Simulation summary

PBEsol run on orthorhombic ordered Hf₀.₁₂₅Zr₀.₈₇₅ (Immm) finished: V/N = 22.2 A^3/atom
PET-OMAD-S (machine-learned potential) run on CsLiTeBr4Cl2 (C2) finished: V/N = 35.7 A^3/atom
rev-vdW-DF2 run on tetragonal CSe₂ (carbon diselenide) (P4₂/mnm), at 3 GPa finished: V/N = 23.6 A^3/atom
PET-OMat-S (machine-learned potential) run on orthorhombic PuIn₂ (Cmmm), +0.75% biaxial strain in the (100) plane (remark: not the ground state) finished: V/N = 25.8 A^3/atom